Simulation summary

Calculations on monoclinic ordered Hf0.5Zr0.5S2 (C2/m, monoclinic) (under biaxial strain of +1% in the (100) plane) with PET-OMat-S+D3(BJ) (machine-learned potential) yield a mean atomic volume of 22.0 Å³/atom.

Calculations on InGaP2 (P3m1) with RPBE yield a mean atomic volume of 24.4 Å³/atom.

With PBEsol, we obtain for trigonal Na1 Sb1 Se1 Te1 (P3m1, trigonal) a mean atomic volume of 33.5 Å³/atom.

Calculations on tetragonal Hf2 O6 Sr1 Zn1 (P4/mmm, tetragonal) with PBEsol yield a mean atomic volume of 13.4 Å³/atom.

Calculations on trigonal ordered In0.75Ga0.25Se (P3m1, trigonal) ([1-100] axis strained uniaxially by -2%) with PBE+D3(BJ) yield a mean atomic volume of 27.9 Å³/atom.

With PET-OMAD-S (machine-learned potential), we obtain for cubic In1 Nb6 Pb1 (Pm-3, cubic) (under biaxial strain of +1.5% in the (001) plane) a mean atomic volume of 18.8 Å³/atom.

With PBEsol, we obtain for trigonal C6 Si5 Sn1 (P3m1, trigonal) (under biaxial strain of +1.5% in the (10-10) plane) a mean atomic volume of 11.5 Å³/atom.

Calculations on monoclinic ordered WSe1.25Te0.75 (Cm, monoclinic) (under biaxial strain of +0.8% in the (100) plane) with PBE+D3(BJ) yield a mean atomic volume of 21.8 Å³/atom.